Simulation summary

the gas-phase reaction MoOCl4 + H2O → MoOCl3(OH) + HCl was studied in transition-state theory on PBE0-D3(BJ) (remark: not checked against measurements; the barrier from the reactants' complex may be much higher), where its log10 of the rate per molecule in s⁻¹ at a co-reactant partial pressure of 100 Pa and 200 °C equals -0.2, its log10 of the rate per molecule in s⁻¹ at a co-reactant partial pressure of 100 Pa and 300 °C equals 0.3 and its log10 of the rate per molecule in s⁻¹ at a co-reactant partial pressure of 100 Pa and 400 °C equals 0.7. Within transition-state theory on ωB97M-V//PBE0-D3(BJ), the gas-phase reaction HfMe4 + NH3 → HfMe3(NH2) + CH4 (remark: not checked against measurements; the barrier from the reactants' complex may be much higher) is found to have a log10 of the rate per molecule in s⁻¹ at a co-reactant partial pressure of 100 Pa and 200 °C of -1.1, a log10 of the rate per molecule in s⁻¹ at a co-reactant partial pressure of 100 Pa and 300 °C of -0.3 and a log10 of the rate per molecule in s⁻¹ at a co-reactant partial pressure of 100 Pa and 400 °C of 0.3. the gas-phase reaction Ir(acac)(CO)2 + H2 → IrH(CO)2 + Hacac (acac: acetylacetonato) was studied in transition-state theory on ωB97M(2)//PBE0-D3(BJ) (remark: not checked against measurements; the saddle lies below the separated products; oxidative addition wasn't searched), where its log10 of the rate per molecule in s⁻¹ at a co-reactant partial pressure of 100 Pa and 200 °C equals -10.7, its log10 of the rate per molecule in s⁻¹ at a co-reactant partial pressure of 100 Pa and 300 °C equals -7.6 and its log10 of the rate per molecule in s⁻¹ at a co-reactant partial pressure of 100 Pa and 400 °C equals -5.8. Within transition-state theory on ωB97M(2)//PBE0-D3(BJ), the gas-phase reaction WO2I2 + SiH4 → WO2HI + SiH3I (remark: not checked against measurements) is found to have a log10 of the rate per molecule in s⁻¹ at a co-reactant partial pressure of 100 Pa and 200 °C of -10.1, a log10 of the rate per molecule in s⁻¹ at a co-reactant partial pressure of 100 Pa and 300 °C of -7.8 and a log10 of the rate per molecule in s⁻¹ at a co-reactant partial pressure of 100 Pa and 400 °C of -6.2. Within transition-state theory on ωB97M-V//PBE0-D3(BJ), the gas-phase reaction Zn(NEtMe)2 + H2S → Zn(NEtMe)(SH) + HNEtMe (remark: not checked against measurements; the reactants first form a complex; the barrier from the reactants' complex may be much higher) is found to have a log10 of the rate per molecule in s⁻¹ at a co-reactant partial pressure of 100 Pa and 200 °C of 3.1, a log10 of the rate per molecule in s⁻¹ at a co-reactant partial pressure of 100 Pa and 300 °C of 2.9 and a log10 of the rate per molecule in s⁻¹ at a co-reactant partial pressure of 100 Pa and 400 °C of 2.8. Within transition-state theory on CCSD(T)//PBE0-D3(BJ), the gas-phase reaction MoOBr4 + SiH4 → Mo(O)HBr3 + SiH3Br (remark: not checked against measurements) is found to have a log10 of the rate per molecule in s⁻¹ at a co-reactant partial pressure of 100 Pa and 200 °C of -6.1, a log10 of the rate per molecule in s⁻¹ at a co-reactant partial pressure of 100 Pa and 300 °C of -4.6 and a log10 of the rate per molecule in s⁻¹ at a co-reactant partial pressure of 100 Pa and 400 °C of -3.5. Within transition-state theory on PBE0-D3(BJ), the gas-phase reaction Si(nPr)(OMe)3 + H2O → Si(OH)(OMe)3 + C3H8 (remark: not checked against measurements; the barrier from the reactants' complex may be much higher) is found to have a log10 of the rate per molecule in s⁻¹ at a co-reactant partial pressure of 100 Pa and 200 °C of -16.6, a log10 of the rate per molecule in s⁻¹ at a co-reactant partial pressure of 100 Pa and 300 °C of -13.5 and a log10 of the rate per molecule in s⁻¹ at a co-reactant partial pressure of 100 Pa and 400 °C of -11.3. Within transition-state theory on ωB97M-V//PBE0-D3(BJ), the gas-phase reaction W(NMe2)6 + NH3 → W(NH2)(NMe2)5 + HNMe2 (remark: not checked against measurements; the barrier from the reactants' complex may be much higher) is found to have a log10 of the rate per molecule in s⁻¹ at a co-reactant partial pressure of 100 Pa and 200 °C of -26.3, a log10 of the rate per molecule in s⁻¹ at a co-reactant partial pressure of 100 Pa and 300 °C of -21.5 and a log10 of the rate per molecule in s⁻¹ at a co-reactant partial pressure of 100 Pa and 400 °C of -18.0. the gas-phase reaction Co(MeCp)(cod) + H2 → CoH(cod) + MeCpH (cod: 1,5-cyclooctadiene) was studied in transition-state theory on PBE0-D3(BJ) (remark: not checked against measurements; the products need a change of spin; oxidative addition wasn't searched), where its log10 of the rate per molecule in s⁻¹ at a co-reactant partial pressure of 100 Pa and 200 °C equals -17.4, its log10 of the rate per molecule in s⁻¹ at a co-reactant partial pressure of 100 Pa and 300 °C equals -13.6 and its log10 of the rate per molecule in s⁻¹ at a co-reactant partial pressure of 100 Pa and 400 °C equals -10.9. Within transition-state theory on r2SCAN-D4//PBE0-D3(BJ), the gas-phase reaction TiCp(NMe2)3 + NH3 → TiCp(NH2)(NMe2)2 + HNMe2 (remark: not checked against measurements; the barrier from the reactants' complex may be much higher) is found to have a log10 of the rate per molecule in s⁻¹ at a co-reactant partial pressure of 100 Pa and 200 °C of -5.9, a log10 of the rate per molecule in s⁻¹ at a co-reactant partial pressure of 100 Pa and 300 °C of -4.6 and a log10 of the rate per molecule in s⁻¹ at a co-reactant partial pressure of 100 Pa and 400 °C of -3.7. the gas-phase reaction Rh(C5Me5)(cod) + NH3 → Rh(NH2)(cod) + C5Me5H (cod: 1,5-cyclooctadiene) was studied in transition-state theory on r2SCAN-D4//PBE0-D3(BJ) (remark: not checked against measurements; the saddle lies below the separated products; the barrier from the reactants' complex may be much higher), where its log10 of the rate per molecule in s⁻¹ at a co-reactant partial pressure of 100 Pa and 200 °C equals -15.9, its log10 of the rate per molecule in s⁻¹ at a co-reactant partial pressure of 100 Pa and 300 °C equals -12.9 and its log10 of the rate per molecule in s⁻¹ at a co-reactant partial pressure of 100 Pa and 400 °C equals -10.7. the gas-phase reaction Sn(NMe2)4 + NH3 → Sn(NH2)(NMe2)3 + HNMe2 was studied in transition-state theory on ωB97M(2)//PBE0-D3(BJ) (remark: not checked against measurements; the barrier from the reactants' complex may be much higher), where its log10 of the rate per molecule in s⁻¹ at a co-reactant partial pressure of 100 Pa and 200 °C equals -2.0, its log10 of the rate per molecule in s⁻¹ at a co-reactant partial pressure of 100 Pa and 300 °C equals -1.1 and its log10 of the rate per molecule in s⁻¹ at a co-reactant partial pressure of 100 Pa and 400 °C equals -0.5. Within transition-state theory on ωB97M-V//PBE0-D3(BJ), the gas-phase reaction Se(OMe)2 + H2O → Se(OH)(OMe) + MeOH (remark: not checked against measurements; the barrier from the reactants' complex may be much higher) is found to have a log10 of the rate per molecule in s⁻¹ at a co-reactant partial pressure of 100 Pa and 200 °C of -10.7, a log10 of the rate per molecule in s⁻¹ at a co-reactant partial pressure of 100 Pa and 300 °C of -8.4 and a log10 of the rate per molecule in s⁻¹ at a co-reactant partial pressure of 100 Pa and 400 °C of -6.8. the gas-phase reaction MoOF4 + H2 → Mo(O)HF3 + HF was studied in transition-state theory on ωB97M-V//PBE0-D3(BJ) (remark: not checked against measurements), where its log10 of the rate per molecule in s⁻¹ at a co-reactant partial pressure of 100 Pa and 200 °C equals -14.3, its log10 of the rate per molecule in s⁻¹ at a co-reactant partial pressure of 100 Pa and 300 °C equals -11.1 and its log10 of the rate per molecule in s⁻¹ at a co-reactant partial pressure of 100 Pa and 400 °C equals -8.8. Within transition-state theory on CCSD(T)//PBE0-D3(BJ), the gas-phase reaction SiCl4 + H2O → SiCl3(OH) + HCl (remark: not checked against measurements; the barrier from the reactants' complex may be much higher) is found to have a log10 of the rate per molecule in s⁻¹ at a co-reactant partial pressure of 100 Pa and 200 °C of -7.7, a log10 of the rate per molecule in s⁻¹ at a co-reactant partial pressure of 100 Pa and 300 °C of -5.8 and a log10 of the rate per molecule in s⁻¹ at a co-reactant partial pressure of 100 Pa and 400 °C of -4.4. Within transition-state theory on PBE0-D3(BJ), the gas-phase reaction Rh(C5Me5)(CO)2 + NH3 → Rh(NH2)(CO)2 + C5Me5H (remark: not checked against measurements; the saddle lies below the separated products; the barrier from the reactants' complex may be much higher) is found to have a log10 of the rate per molecule in s⁻¹ at a co-reactant partial pressure of 100 Pa and 200 °C of -13.3, a log10 of the rate per molecule in s⁻¹ at a co-reactant partial pressure of 100 Pa and 300 °C of -10.6 and a log10 of the rate per molecule in s⁻¹ at a co-reactant partial pressure of 100 Pa and 400 °C of -8.7. Within transition-state theory on ωB97M(2)//PBE0-D3(BJ), the gas-phase reaction SiH3(NiPr2) + HF → SiH2F(NiPr2) + H2 (remark: not checked against measurements; the barrier from the reactants' complex may be much higher) is found to have a log10 of the rate per molecule in s⁻¹ at a co-reactant partial pressure of 100 Pa and 200 °C of -9.6, a log10 of the rate per molecule in s⁻¹ at a co-reactant partial pressure of 100 Pa and 300 °C of -7.6 and a log10 of the rate per molecule in s⁻¹ at a co-reactant partial pressure of 100 Pa and 400 °C of -6.1. Within transition-state theory on r2SCAN-D4//PBE0-D3(BJ), the gas-phase reaction NbCl5 + H2 → NbHCl4 + HCl (remark: not checked against measurements; the saddle lies below the separated products) is found to have a log10 of the rate per molecule in s⁻¹ at a co-reactant partial pressure of 100 Pa and 200 °C of -7.2, a log10 of the rate per molecule in s⁻¹ at a co-reactant partial pressure of 100 Pa and 300 °C of -5.2 and a log10 of the rate per molecule in s⁻¹ at a co-reactant partial pressure of 100 Pa and 400 °C of -3.8. Within transition-state theory on ωB97M-V//PBE0-D3(BJ), the gas-phase reaction Al(NEtMe)3 + H2O → Al(NEtMe)2(OH) + HNEtMe (remark: not checked against measurements; the saddle lies below the separated products; the reactants first form a complex; the barrier from the reactants' complex may be much higher; at the collision or kT/h limit) is found to have a log10 of the rate per molecule in s⁻¹ at a co-reactant partial pressure of 100 Pa and 200 °C of 7.0. Within transition-state theory on r2SCAN-D4//ωB97M-V, the gas-phase reaction Mg(iPr-amd)2 + H2O → Mg(OH)(iPr-amd) + HiPr-amd (iPr-amd: N,N'-diisopropylacetamidinato) (remark: not checked against measurements; the saddle lies below the separated products; the reactants first form a complex; a lower saddle may have been missed; the barrier from the reactants' complex may be much higher) is found to have a log10 of the rate per molecule in s⁻¹ at a co-reactant partial pressure of 100 Pa and 200 °C of 3.9, a log10 of the rate per molecule in s⁻¹ at a co-reactant partial pressure of 100 Pa and 300 °C of 5.0 and a log10 of the rate per molecule in s⁻¹ at a co-reactant partial pressure of 100 Pa and 400 °C of 5.1. the gas-phase reaction Bi(OiPr)3 + NH3 → Bi(NH2)(OiPr)2 + iPrOH was studied in transition-state theory on PBE0-D3(BJ) (remark: not checked against measurements; the saddle lies below the separated products; the barrier from the reactants' complex may be much higher), where its log10 of the rate per molecule in s⁻¹ at a co-reactant partial pressure of 100 Pa and 200 °C equals -1.1, its log10 of the rate per molecule in s⁻¹ at a co-reactant partial pressure of 100 Pa and 300 °C equals -0.5 and its log10 of the rate per molecule in s⁻¹ at a co-reactant partial pressure of 100 Pa and 400 °C equals 0.1. the gas-phase reaction TiCp(OMe)3 + H2O → Ti(OH)(OMe)3 + CpH was studied in transition-state theory on r2SCAN-D4//PBE0-D3(BJ) (remark: not checked against measurements; the barrier from the reactants' complex may be much higher), where its log10 of the rate per molecule in s⁻¹ at a co-reactant partial pressure of 100 Pa and 200 °C equals -4.5, its log10 of the rate per molecule in s⁻¹ at a co-reactant partial pressure of 100 Pa and 300 °C equals -3.3 and its log10 of the rate per molecule in s⁻¹ at a co-reactant partial pressure of 100 Pa and 400 °C equals -2.5. the gas-phase reaction Hf(NEtMe)4 + HF → HfF(NEtMe)3 + HNEtMe was studied in transition-state theory on r2SCAN-D4//PBE0-D3(BJ) (remark: not checked against measurements; the reactants first form a complex; a lower saddle may have been missed; the barrier from the reactants' complex may be much higher; at the collision or kT/h limit), where its log10 of the rate per molecule in s⁻¹ at a co-reactant partial pressure of 100 Pa and 200 °C equals 6.9 and its log10 of the rate per molecule in s⁻¹ at a co-reactant partial pressure of 100 Pa and 300 °C equals 6.9. Within transition-state theory on PBE0-D3(BJ), the gas-phase reaction HfBr4 + NH3 → HfBr3(NH2) + HBr (remark: not checked against measurements; the saddle lies below the separated products; the barrier from the reactants' complex may be much higher) is found to have a log10 of the rate per molecule in s⁻¹ at a co-reactant partial pressure of 100 Pa and 200 °C of -4.1, a log10 of the rate per molecule in s⁻¹ at a co-reactant partial pressure of 100 Pa and 300 °C of -2.8 and a log10 of the rate per molecule in s⁻¹ at a co-reactant partial pressure of 100 Pa and 400 °C of -1.9.